DFT results

Calculations on NaTiON [Pmmn] with DFT-r2SCAN (remark: or more) yield a heaviest principal electron mass of 50 m0 and a hole effective mass in the heaviest direction of 50 m0. With a calculation of effective masses (r2SCAN on HSE06+D3's structure, without spin-orbit coupling), we obtain for CuHf2Se4Br [P-3m1] (remark: or more) a heaviest principal electron mass of 50 m0. With DFT-r2SCAN, we obtain for BaZrN2 [P4/nmm] (remark: or more) a heaviest principal electron mass of 50 m0. With DFT-r2SCAN, we obtain for Ba2FeNbO6 [P4/mmm] (remark: or more) a heaviest principal electron mass of 50 m0 and a hole effective mass in the heaviest direction of 50 m0. Calculations on RbBiF4 [Cmc2_1] with DFT-r2SCAN (remark: or more) yield a heaviest principal electron mass of 50 m0 and a hole effective mass in the heaviest direction of 50 m0. Calculations on Cs2AgAuBr6 [I4/mmm] with r2SCAN+rVV10 (remark: or more) yield a heaviest principal electron mass of 50 m0 and a heaviest directional mass among electrons and holes of 50 m0. Calculations on GeBr·H2O [Cm] with r2SCAN+rVV10 (remark: or more) yield a heaviest principal electron mass of 50 m0 and a hole effective mass in the heaviest direction of 50 m0. Calculations on CsBiMo2O8 [Pccm] with DFT-r2SCAN (remark: or more) yield a heaviest principal electron mass of 50 m0 and a hole effective mass in the heaviest direction of 50 m0. Calculations on tetragonal PbTiO3 [P4mm] with a calculation of effective masses (r2SCAN on HSE06's structure, without spin-orbit coupling) (remark: or more) yield a heaviest principal electron mass of 50 m0. Calculations on Ge2Te3I4 [P-3m1] with r2SCAN+D4 (remark: or more) yield a heaviest principal electron mass of 50 m0 and a hole effective mass in the heaviest direction of 50 m0. With r2SCAN+D4, we obtain for HgXe3 [P63/mmc] (remark: or more) a heaviest principal electron mass of 50 m0 and a hole effective mass in the heaviest direction of 50 m0. Calculations on W3Se4S2 [P-6m2] with DFT-r2SCAN (remark: or more) yield a heaviest principal electron mass of 50 m0 and a hole effective mass in the heaviest direction of 50 m0.